HISS+SOC run on Cs2HfCl4Br2 (space group C2/m), (100) surface, 19.1 Å film finished: IP = 7.3 eV
DFT-LDA run on (0 1 0)-oriented Cd2 Se1 Te2 Zn1 surface (space group No. 8), 4.4 Å slab finished: computed min. direct gap = 2.238 eV
BLYP run on Ba2SrAg (space group Pnma) (remark: doubtful: it includes the strain energy of another functional's geometry) finished: formation energy from the elements = -0.3 eV per atom
r²SCAN+rVV10 run on In3 Ni2 Sb1 (space group No. 42) finished: volume = 18 Å3/atom
DFT (r2SCAN) run on Fe1 Mo1 V2 (space group No. 123), neutral vacancy on the Mo sublattice, 32 atoms per supercell finished: mean radial displacement of the defect's first coordination shell (positive outward) = -0.070 Å, largest host-atom relaxation distance = 0.072 Å
DFT (PBEsol) run on Al4 As7 Ga4 Sb1 (space group No. 8), neutral vacancy on the As sublattice (site 7 of 7), 32 atoms per supercell finished: computed HOMO-LUMO energy gap ΔEHL = 0.000 eV
HISS run on (101̄0)-oriented Cu5 Ni1 surface (space group No. 164), 8.7 Å slab finished: computed electronic band gap = 0.0 eV
DFT (r2SCAN) run on Fe1 Mo1 Ni1 Rh1 (space group No. 119), neutral vacancy on the Fe sublattice, pure-element reservoirs, 36-atom supercell finished: formation energy E_f = 1.6 eV
hybrid DFT (HSE06) run on F4 K2 Pd1 (space group No. 123), neutral vacancy on the Pd sublattice, pure-element reservoirs, 28-atom supercell (remark: doubtful: it includes the strain energy of another functional's geometry) finished: formation energy E_f = 5.6 eV
optPBE-vdW run on Cs1 F6 H3 Tl2 (space group No. 12) (remark: doubtful: it includes the strain energy of another functional's geometry) finished: formation energy from the elements = -2.0 eV per atom
rVV10 run on I6 Mg2 Mn1 (space group No. 162), 2D sheet, 2-layer-thick film finished: computed electronic band gap = 1.6 eV
DFT (r2SCAN) run on (1 0 0)-oriented Cd3 S5 Zn2 surface (space group No. 5), 8.9 Å slab finished: γ_surf = 0.9 J/m²